First-principles data

sodium tellurite (Na2TeO3) (P2_1/c) (gap: HSE06, wavelength: 589, thickness: 500) was studied in r²SCAN with independent particles and HSE06's gap, where its spread of the onset of absorption between polarisations equals 0.19 eV, its absorption coefficient at 589 nm equals 0.00 per μm, its limiting solar efficiency of a film 500 nm thick equals 0.0 %, its electronic permittivity by independent particles equals 3.45 and its Abbe number equals 24.0. Ge1 K2 Te4 (P2_1/c) (gap: HSE06, wavelength: 589, thickness: 500) was studied in r²SCAN with independent particles and HSE06's gap, where its spread of the onset of absorption between polarisations equals 0.06 eV, its absorption coefficient at 589 nm equals 4.06 per μm, its limiting solar efficiency of a film 500 nm thick equals 21.2 % and its electronic permittivity by independent particles equals 6.20. Within r²SCAN with independent particles and G0W0's gap, As3 K1 Si3 (Pbam) is found to have a spread of the onset of absorption between polarisations of 0.21 eV, an electronic permittivity by independent particles of 7.61, a limiting solar efficiency of a film 500 nm thick of 12.0 % and an absorption coefficient at 589 nm of 0.00 per μm. perovskite calcium hafnate (gap: HSE06, wavelength: 589, thickness: 500) was studied in r²SCAN with independent particles and HSE06's gap, where its spread of the onset of absorption between polarisations equals 0.13 eV, its absorption coefficient at 589 nm equals 0.00 per μm, its limiting solar efficiency of a film 500 nm thick equals 0.0 %, its electronic permittivity by independent particles equals 3.82 and its Abbe number equals 45.3.